Relaxed structures from a DFT study of Ba on Hf's site next to W on Hf's site in HfO2 (P21/c)

They can include metastable forms, forms that only their symmetry keeps from distorting, and reference structures, such as a clean host or a free molecule. Many lattices were held, and may come from another functional. Learned potentials proposed many of the starting structures, and made any amorphous part.

A supercell with the defect (1 Ba, 46 Hf, 96 O and 1 W atoms, charge +1, net moment 1 μB), relaxed in HSE06:
144
Lattice="-4.2489 10.3633 -5.2169 4.2489 10.3633 5.2169 11.0918 -5.1816 -5.2374" pbc="T T T"
W 7.699 5.522 -8.939
O 6.221 6.487 -8.054
O 6.688 3.905 -7.741
O 6.622 9.018 -7.735
O 8.567 0.935 -7.088
O 3.407 6.078 -7.066
O 8.354 6.052 -7.068
O 8.48 11.241 -7.045
Hf 5.073 10.16 -6.753
Hf 5.057 4.946 -6.743
Hf 7.313 2.391 -6.311
Hf 2.19 7.568 -6.303
Hf 7.262 7.603 -6.291
O -1.315 8.658 -6.313
O 9.007 -1.715 -6.06
O 9.034 3.475 -6.089
O 3.911 3.457 -6.02
O 3.947 8.634 -6.042
O 9.009 8.622 -6.045
O 10.612 11.803 -5.567
O 0.813 6.257 -5.408
O 5.741 6.437 -5.381
O 10.836 6.465 -5.351
O 10.871 -3.868 -5.343
O 5.739 1.252 -5.336
O 10.835 1.278 -5.291
O 0.558 11.641 -5.323
O 5.756 11.618 -5.337
O 1.192 9.177 -5.228
O 6.223 3.912 -5.123
O 6.233 9.119 -5.109
O 8.046 1.725 -4.457
O 2.974 6.898 -4.425
O 8.04 6.899 -4.439
O 2.914 12.05 -4.435
O 8.059 12.11 -4.4
O -2.318 12.099 -4.333
Hf 9.728 -2.327 -4.19
Hf 9.728 7.979 -4.152
Hf 4.638 13.142 -4.158
Hf 4.67 2.779 -4.138
Hf 9.767 2.804 -4.139
Hf 4.65 7.993 -4.141
Hf -0.422 13.18 -4.132
Hf 9.788 13.2 -4.119
Ba -0.724 7.746 -4.035
Hf 6.858 0.211 -3.712
Hf 11.967 0.236 -3.699
Hf 1.845 5.369 -3.696
Hf 6.873 5.381 -3.705
Hf 11.963 5.403 -3.704
Hf 1.714 10.525 -3.714
Hf 6.877 10.593 -3.701
Hf 6.869 15.758 -3.696
Hf 11.95 10.402 -3.553
O 8.59 -0.843 -3.444
O 3.509 4.267 -3.395
O 8.598 4.316 -3.436
O 3.457 9.479 -3.413
O 8.599 9.507 -3.43
O -1.865 9.815 -3.433
O 3.494 14.657 -3.442
O 8.588 14.661 -3.4
O 5.344 6.51 -2.758
O 5.314 16.872 -2.754
O 5.309 1.325 -2.724
O 10.423 1.348 -2.715
O 10.402 6.517 -2.739
O 0.142 11.705 -2.722
O 5.302 11.696 -2.731
O 10.409 11.687 -2.706
O 5.792 -1.351 -2.56
O 0.678 3.77 -2.509
O 5.816 3.828 -2.507
O 10.898 3.851 -2.486
O 0.418 6.294 -2.489
O 5.78 9.031 -2.51
O 10.868 8.996 -2.485
O 0.669 14.197 -2.517
O 5.804 14.201 -2.504
O 0.673 9.133 -2.358
O 2.493 0.892 -1.814
O 7.615 0.868 -1.835
O 7.613 6.032 -1.811
O 2.672 6.125 -1.824
O 12.717 6.072 -1.832
O 7.594 11.215 -1.799
O 2.503 11.261 -1.822
O 2.511 16.378 -1.812
Hf 4.226 -0.246 -1.551
Hf -0.926 15.287 -1.573
Hf 9.321 4.949 -1.532
Hf -0.824 4.972 -1.486
Hf 4.253 4.958 -1.527
Hf -0.883 10.198 -1.472
Hf 4.215 10.156 -1.55
Hf 9.292 10.152 -1.513
Hf 4.263 15.29 -1.548
Hf 1.32 17.91 -1.315
Hf 6.434 2.344 -1.088
Hf 1.328 2.387 -1.137
Hf 11.567 2.397 -1.07
Hf 1.359 7.548 -1.068
Hf 11.526 7.535 -1.077
Hf 6.443 7.555 -1.108
Hf 1.354 12.737 -1.096
Hf 6.431 12.737 -1.08
O 8.154 3.435 -0.821
O 3.027 3.458 -0.764
O 13.283 3.513 -0.781
O 8.174 8.606 -0.842
O 3.045 8.673 -0.79
O 3.049 13.821 -0.806
O 4.914 6.428 -0.143
O 9.991 6.423 -0.126
O 4.863 11.603 -0.115
O 5.357 3.909 0.115
O 10.458 3.917 0.11
O 0.237 3.954 0.11
O 5.364 9.104 0.101
O 10.472 9.106 0.083
O 5.371 14.202 0.125
O 0.192 14.356 0.111
O 0.204 9.127 0.161
O 0.228 19.718 0.24
O 1.297 17.238 0.626
O 2.083 6.882 0.791
O 7.182 6.919 0.809
O 12.309 6.891 0.773
O 2.034 12.123 0.814
O 7.183 12.088 0.791
Hf 3.779 8.008 1.045
Hf 8.905 7.99 1.069
Hf 3.804 13.15 1.071
Hf 6.045 5.384 1.48
Hf 6.025 10.583 1.504
O 7.767 9.556 1.706
O 2.578 4.273 1.814
O 2.57 9.489 1.811
O 2.679 14.763 1.775
O 4.463 6.489 2.398
O 4.418 11.677 2.486
O 4.839 9.048 2.685
Hf 3.315 10.191 3.671
